Calculated properties

Q: What does r2SCAN+U+rVV10 give for CoAs4F18 (P2_1/c, no. 14)?
A: The Co local moment is 2.65 Bohr magnetons.

Q: What does r²SCAN give for ZnFe2V (Fm-3m, no. 225)?
A: The V local moment is -1.50 Bohr magnetons and the Fe local moment is 2.74 Bohr magnetons.

Task: estimate the r2SCAN+U result for CeLi2CsCl6 (R-3, no. 148).
Answer: Ce local moment 0.99 Bohr magnetons

Q: What does r2SCAN+U give for VNpSrO6 (P312, no. 149)?
A: The Np local moment is 1.20 Bohr magnetons, the V local moment is 0.75 Bohr magnetons and the O local moment is -0.07 Bohr magnetons.